{"formula": "amorphous In-Zn oxide (In:Zn = 2:1)", "case": "In atom (bonded to 5 O and 1 H; to 5 O without the defect; 2.07 Å from the defect) at interstitial H (charge -1; as H on metal; nearest metals Zn at 1.7 Å, In at 2.1 Å, In at 3.0 Å, Zn at 3.3 Å and In at 3.9 Å)", "xc": "HSE06 on r²SCAN geometries", "remark": "such values missed their lab check, which had only other elements; a learned potential made the glass; usually not the lowest form at this charge", "¹¹⁵In C_Q [MHz]": 120}
{"formula": "NbAl3", "sg": "I4/mmm", "case": "Cl interstitial, ground-state configuration, Cl adjacent to 5 Al and 1 Nb", "xc": "r2SCAN", "remark": "rough, from a coarse k-mesh", "relaxation volume ΔV_rel [Å3]": 25.4}
{"formula": "the transition state in the aqueous oxidation of the Si-B bond of SiH2(OH)-BH3⁻ (a cluster model of boron-doped silicon) by H2O2 with HCl", "case": "3 further explicit waters, etchant at 1 mol/L, its parts already together, one-step oxidation; at this point: Si-O forms, B-O forms, Si-B breaks, O-O breaks and H transfer", "xc": "ωB97M-V/SMD//B3LYP-D4", "Si(central)–B(leaving) Wiberg index": 0.90, "IAO charge on the central Si atom [e]": 0.97, "IAO charge q(B) of the leaving atom [e]": -0.67, "bond order (Wiberg) of the nascent Si–O bond": 0.14}
{"formula": "zircon-type ZrSiO4", "case": "defect pair of an Al atom occupying a Si lattice site and an O-site vacancy, charge 0, spin 1/2, about Cs symmetry, nucleus: O with 1 Al at 1.72 Å and 2 Zr at 2.05 to 2.22 Å, 1.72 Å from the atom with the most spin, mean of 2 alike", "xc": "HSE06", "¹⁷O principal hyperfine coupling constant (smallest in magnitude) [MHz]": -10.1, "intermediate-magnitude principal value of the ¹⁷O hyperfine tensor [MHz]": -10.3, "¹⁷O principal hyperfine coupling constant (largest in magnitude) [MHz]": -20.8, "core-polarization contribution to the ¹⁷O isotropic hyperfine coupling constant [MHz]": 2.58}
{"formula": "Cl-terminated Si0.5Ge0.5(100)-(2×1) with one Cl per dimer atom", "case": "etch step (*Ge)2GeCl2 → the surface without it + GeCl2(g) (GeCl2 leaving; once the site has reacted with 1 HCl), at the Ge that starts bonded to Cl at 2.17, Cl at 2.18, Ge at 2.45 and Ge at 2.46 Å, whose 2.45 Å bond breaks, whose 2.46 Å bond breaks, 1.22 nm² cell", "xc": "RPBE//r²SCAN+rVV10", "remark": "r2SCAN+rVV10 missed its lab check on desorption; includes the strain of a crowded layer; one random arrangement of the alloy", "energy change on reaction to the separated products [eV]": -0.11, "E_des of the gaseous product [eV]": -0.26}
{"formula": "thermal ALD of Ir on Ir(100) using Ir(C2H4)2(acac) and NH3", "case": "doses: 10 Pa for 2 s then 100 Pa for 10 s, with 5 s purges, acac: acetylacetonate", "xc": "a mean-field microkinetic model on rev-vdW-DF2 (worse than guessing on published processes)", "remark": "this model missed its lab check; the precursor already loosens a ligand as it lands; the model has no sink for the precursor's carbon, so any that stays limits growth; saturation is unsure, as dense layers rebuild the surface; rests on which adsorbates are assumed to crowd each other; the precursor may go on decomposing, so the real window may end far lower; the film may be impure", "minimum temperature of the ALD window, scanned from 50 to 400 °C [°C]": 350}
{"formula": "hafnon (HfSiO4)", "case": "defect pair of a P atom occupying a Si lattice site and a Ti atom occupying a Hf lattice site, charge -1, spin 1, about Cs symmetry, nucleus: O with 1 Si at 1.61 Å, 1 Hf at 2.13 Å and 1 Ti at 2.22 Å, 2.22 Å from the atom with the most spin", "xc": "r²SCAN on HSE06 geometries", "e²qQ/h for ¹⁷O [MHz]": -2.84, "Voronoi atomic spin population ρ [electrons]": 0.030}
{"formula": "amorphous InGaZnO4 surface carrying 6.9 × 10¹⁴ OH/cm²", "case": "band of the bend of OH bonded to Ga (one mode per cell) at the reacting site after the step O-H* + O-AlCl2* → (O)2AlCl* + HCl (earlier: AlCl3 monomer binds at O-H and loses Cl as HCl), lateral cell size 1.2 nm²", "xc": "PBEsol", "remark": "not checked against measurements; one small patch, and a learned potential made the glass; other bonds also changed, which the equation doesn't show; the product may have lower forms", "IIR per cell (E ⊥ surface) [km/mol]": 8.4}
{"formula": "product complex of the gas-phase ligand exchange Ni(acac)2 + AlH(CH3)2 → NiH(acac) + Al(acac)(CH3)2", "case": "triplet; acac: acetylacetonate", "xc": "PW6B95-D3(BJ)//ωB97X-D3(BJ)", "remark": "not checked against measurements; a ground state's spin is unsure", "ΔH(298 K) relative to separated reactants [kJ/mol]": -153.6}
{"formula": "C-type Sc2O3", "case": "defect pair of an Al atom occupying a Sc lattice site and a Zr atom occupying a Sc lattice site, charge -1, C1 symmetry, atom: the defect's Al, with 6 O as neighbours", "xc": "PBEsol at r²SCAN's lattice", "highest single-atom vibrational wavenumber in a 80-site cell with one k-point and all other atoms frozen [cm-1]": 419}
{"formula": "MoSi2", "sg": "I4/mmm", "case": "interstitial B diffusion, along the [001] axis of most rapid transport, exposed to B2H6 and H2 at 1 bar each, treated as a dilute solid solution with no compound precipitation", "xc": "r²SCAN + harmonic transition-state theory", "remark": "not checked against measurements", "log₁₀[Φ/(atoms m⁻¹ s⁻¹)] at 100 °C": -32.0, "log₁₀[Φ/(atoms m⁻¹ s⁻¹)] at 400 °C": -5.3, "log₁₀[Φ/(atoms m⁻¹ s⁻¹)] at 800 °C": 7.2}
{"formula": "Pd", "sg": "Fm-3m", "case": "interstitial P diffusion", "xc": "PBEsol + harmonic transition-state theory on rescaled r²SCAN geometries and vibrations", "remark": "not checked against measurements; run without spin, though r2SCAN would give the crystal moments", "common logarithm of the diffusion constant in m² s⁻¹ at 100 °C": -26.0, "common logarithm of the diffusion constant in m² s⁻¹ at 400 °C": -16.9, "common logarithm of the diffusion constant in m² s⁻¹ at 800 °C": -12.7, "effective activation energy of diffusivity, −kB d(ln D)/d(1/T), at 400 °C [eV]": 1.51, "base-10 logarithm of the Arrhenius prefactor for diffusion in m²/s at 400 °C": -5.6}
{"formula": "hydrogen interstitial (H_i) in amorphous In-Sn oxide with In:Sn = 9:1", "xc": "HSE06 (relaxed in HSE06)", "remark": "a learned potential made the glass; not checked against measurements; the RPA puts such levels lower in energy", "σ[ε(+1/-1)] across samples (lowest-energy site for each q, only the hydride for q = -1) [eV]": 0.12}
{"formula": "cubic Y2O3", "sg": "Ia-3", "case": "Ca on Y's site next to a vacancy of O, charge +1, on the Y site with 6 O at 2.28 Å, atom: O with 3 Y at 2.24 to 2.29 Å and 1 Ca at 2.33 Å, 2.3 Å from the defect", "xc": "r²SCAN ΔSCF", "remark": "such values missed their lab check", "O 1s core-level shift relative to the perfect crystal [eV]": 0.21, "initial-state term of ΔEB(O 1s) (defective minus perfect crystal) [eV]": 0.25, "final-state contribution to the O 1s core-level shift relative to the perfect crystal [eV]": -0.04}
{"formula": "RuAl", "sg": "Pm-3m", "case": "atomic Cl adsorbate on the (110)-oriented surface, stepped (5 4 -1) surface, unreconstructed, step direction [1-11], 10.9 Å terrace width, Cl midway across the terrace with 10.3 Å of step per Cl, bonded to 2 Ru and 1 Al on the terrace", "xc": "RPBE on rescaled PBEsol geometries", "remark": "not checked against measurements", "ΔE vs. lowest-energy terrace site [eV]": 0.06}
{"formula": "polar orthorhombic (Pca21) ZrO2 with uncompensated vacancies on 1.56% of the O sites", "case": "(111) film at 0% biaxial strain, Zr32O63 cell, uniform polarization reversal with oxygen crossing the cation planes, through Pbcm", "xc": "r²SCAN+rVV10", "VTS per cation [Å3]": 33.15, "calculated bandgap (at the transition state) [eV]": 1.99}
{"formula": "(101)-oriented alpha-cristobalite SiO2 with a silanol number of 4.9 OH/nm2 (all single silanols)", "case": "reaction O-AlMe(OiPr)* + NH2 → O-Al(OiPr)(CH2)* + NH3 (hydrogen abstraction by a radical; following O-H* + AlMe2(OiPr) → O-AlMe(OiPr)* + CH4; the grafted Al is bonded to one O and one OH of the surface), periodic cell with a 1.63 nm² cross section", "xc": "transition-state theory on HSE06-D3(BJ)//r²SCAN+rVV10", "remark": "not checked against measurements; a higher saddle may lie on the way; a lower path may exist; depends by tenths of an eV on whether the radical is hydrogen-bonded; depends on whether the radical takes a hydrogen bond", "base-10 log of the elementary-step rate constant, in s⁻¹, from the adsorbed initial state at 300 °C": 6.8, "base-10 log of the elementary-step rate constant, in s⁻¹, from the adsorbed initial state at 400 °C": 7.8}
{"formula": "(110) facet of ZnF2", "case": "reaction Zn(dmae)2* → Zn vacancy + Zn(dmae)2(g) (dmae = 2-dimethylaminoethoxide) at a top Zn atom (originally bonded to 5 F), lateral cell area of 1.65 nm²", "xc": "HSE06-D3(BJ)//r²SCAN+rVV10", "remark": "not checked against measurements; a state may be metastable", "etch product desorption energy [eV]": 4.85}
{"formula": "H-passivated Si(111) slab, one H per top Si atom, with 5.2 H per square nanometre adsorbed on it", "case": "reaction 1/2 H2(g) → H(surface), lateral cell area of 1.15 nm²", "xc": "rev-vdW-DF2//r²SCAN+rVV10", "remark": "r2SCAN+rVV10 missed its lab check on metals; a rebuilt layer, which a real surface needn't reach", "ΔEr averaged over the coverage interval starting at 3.5 nm⁻² and ending at this coverage [eV]": -0.06}
{"formula": "*CH3OH → *CH2OH + *H on Mo(321) predosed with bromine to 6.3 atoms nm⁻²", "case": "simulation cell of 1.11 nm² in the surface plane", "xc": "harmonic transition-state theory on RPBE//rev-vdW-DF2", "remark": "the layer rearranges into a higher form than its reference, and a lower one may exist", "base-10 logarithm of the forward reaction rate constant in s⁻¹ at 200 °C": 2.2, "base-10 logarithm of the forward reaction rate constant in s⁻¹ at 300 °C": 4.0, "base-10 logarithm of the forward reaction rate constant in s⁻¹ at 400 °C": 5.4, "common logarithm of the rate constant of the back reaction in s⁻¹ per site, at 300 °C and unit coverages": 6.5}
{"formula": "cubic La2O3", "sg": "Ia-3", "case": "Mg atom occupying a La lattice site, substitutional site 8a, coordination number 6 with O ligands, mean bond length at the site 2.45 Å", "xc": "r²SCAN with HSE06 band edges", "remark": "this method missed its lab check on levels", "zero-phonon line energy E_ZPL for capture of an electron by the defect with charge 0 [eV]": 3.93, "reorganisation energy λ for electron capture by a centre of charge 0 [eV]": 1.37, "avg. phonon energy (e⁻ capture at q = 0) [meV]": 47, "lower limit of the Huang-Rhys parameter for electron capture at q = 0": 29.0, "classical ΔEb for nonradiative electron capture at charge 0 [eV]": 1.20, "full width at half maximum of the emission band at room temperature for electron capture at charge 0 [eV]": 0.70}
{"formula": "NiAl", "sg": "Pm-3m", "case": "atomic C adsorbate on the (110)-oriented surface, bulk-terminated stepped (5 4 -1) surface, step edge along [1-11], terrace width 10.5 Å, one C per 9.9 Å of step length, step site coordinated to 1 Ni and 1 Al at the foot of the step plus 1 Ni and 1 Al on the terrace", "xc": "PBEsol", "remark": "not checked against measurements", "ΔE vs. lowest-energy terrace site [eV]": 0.25}
{"formula": "wurtzite AlN", "case": "Cr atom occupying an Al lattice site, charge +1, spin 1, about C3v symmetry, nucleus: Al with 4 N at 1.87 to 1.94 Å, 3.07 Å from the atom with the most spin, mean of 3 alike", "xc": "HSE06", "aluminum-27 nuclear quadrupole coupling eQV_zz/h [MHz]": 6.37, "η_EFG": 0.15, "Voronoi atomic spin population ρ [electrons]": 0.005, "s-orbital spin population in the atom's PAW sphere [electrons]": 0.002, "site-projected net spin of p character (PAW sphere) [electrons]": 0.003, "d-projected spin magnetization within the atom's PAW sphere [electrons]": 0.001}
{"formula": "Cl⁻/YCl3(py) DEA channel (gas phase, YCl2(py) as the neutral fragment)", "case": "py: pyridine", "xc": "PBE0-D3(BJ)//ωB97X-D3(BJ)", "remark": "not checked against measurements", "0 K thermochemical threshold energy [eV]": 1.64}
{"formula": "Ti(CH3)Cl3·(CH3)3CNH2 adduct preceding gas-phase protolysis to Ti((CH3)3CNH)(CH3)Cl2 and HCl", "case": "spin multiplicity 1", "xc": "r²SCAN-D4//ωB97X-D3(BJ)", "remark": "not checked against measurements", "ΔH(298 K) relative to separated reactants [kJ/mol]": -62.7}
{"formula": "amorphous In-Ga oxide (In:Ga = 1:5)", "case": "O atom (bonded to 1 In and 2 Ga at 1.84 to 2.14 Å), defect-free, quenched sample 8", "xc": "HSE06 on r²SCAN geometries", "remark": "such values missed their lab check; a learned potential made the glass", "nuclear quadrupole coupling constant C_Q of ¹⁷O [MHz]": 5.51}
{"formula": "Rh(111) (clean surface)", "case": "C atom (in C5H7CuO2; bonded to O and 2 C; one of 2 alike) of the adsorbed product of the step Cu(acac)2 → Cu(acac)* + acac*, surface concentration Γ = 1.01 nm⁻²", "xc": "r²SCAN ΔSCF on r²SCAN+rVV10 geometries", "remark": "its lab check passed, but had no case like this; the product may have lower forms", "C 1s core-level binding energy (CLBE, Fermi-level reference, aligned to one measured peak) [eV]": 285.95}
{"formula": "bare MgO(100)", "case": "C atom (bonded to 3 H and N; one of 4 alike) of intact adsorbed SiMe2(NMe2)2, coverage 0.71 per nm²", "xc": "HSE06 ΔSCF on r²SCAN+rVV10 geometries", "remark": "not checked against measurements", "C 1s core-level shift with respect to C bound to 3 H and N in gaseous bis(dimethylamino)dimethylsilane [eV]": -0.35}
{"formula": "TS1 (YF2(H2O)-OY(OH)2(H2O) + H3PO4, Y–O cleavage, Y2O3 cluster model, aq.)", "case": "3 further explicit waters, etchant at 1 mol/L, a path on which the metal first binds the new group; at this point: Y-O forms", "xc": "ωB97M-V/SMD//B3LYP-D4", "Y(central)–O(leaving) Wiberg index": 0.50, "IAO charge on the central Y atom [e]": 1.58, "IAO charge q(O) of the leaving atom [e]": -0.82, "bond order (Wiberg) of the nascent Y–O bond": 0.07}
{"formula": "aqueous [Ce(HO2)(O2)(H2O)5]⁺", "case": "roughly capped square antiprismatic, singlet, ligand bound by 3 O and 1 OH, protonated at coordinated O; ligand, in any protonation state: peroxide", "xc": "B3LYP-D4/C-PCM with 12 explicit outer waters", "average Ce–O(ligand) bond length [angstrom]": 2.236, "mean bond length from Ce to the ligand's OH [Å]": 2.551, "mean Ce–O(aqua) distance [angstrom]": 2.543, "number of hydrogen bonds accepted from the solute by outer-shell water molecules": 11, "nHB accepted from outer-shell waters": 7}
{"formula": "corundum (Al2O3)", "case": "defect pair of a C atom occupying an Al lattice site and an Y atom occupying an Al lattice site, charge -1, atom: C with 3 O at 1.47 to 1.52 Å and 1 Al at 2.07 Å, part of the defect", "xc": "r2SCAN", "ground-state Bader charge of C [e]": 0.87}
{"formula": "3C-SiC", "sg": "F-43m", "case": "Ni atom occupying a Si lattice site, 3C polytype, charge +1, spin 1/2, about C3v symmetry, nucleus: Si with 4 C at 1.87 to 1.89 Å, 3.13 Å from the atom with the most spin, mean of 3 alike", "xc": "PBEsol on HSE06 geometries", "Voronoi atomic spin population ρ [electrons]": 0.015}